When LuTeH (P-6m2) is calculated with SevenNet-l3i5 (machine-learned potential), the mean atomic volume is 18.1 Å³ per atom.

When In2Al3Sb5 (I-4m2) is calculated with hybrid DFT (HSE06), the mean atomic volume is 31.5 Å³ per atom.

When gold at the platinum position (site 2 of 3) in TaRh6Pt5 (Cmmm) (substituted fraction x = 1/15) is calculated with hybrid DFT (HSE06), the near-Fermi-level density of states (DOS, window half-width ≈ 0.4 eV) is 0.743 states/eV per atom.

When a 2D sheet of NpSeO5 (P21/m) (layer number N = 1) is calculated with PBEsol+U+D4, the magnetization M is 0.14 μB/atom.